Calculated properties

Calculations on the etch step (*Ge)2(*SiH)GeH + HCl(g) → (*Ge)(*SiH)GeHCl + *GeH (HCl breaking the Ge-Ge back bond) on Si0.5Ge0.5(100)(2×1) with one H per dimer atom (1.22 nm² cell) with ωB97M-V//r²SCAN+rVV10 (remark: not checked against measurements; one random arrangement of the alloy) yield an adsorption energy of the reactant in the initial state, negative when bound of -0.22 eV and a reaction energy ΔEr from the isolated reactants to the product of 0.09 eV.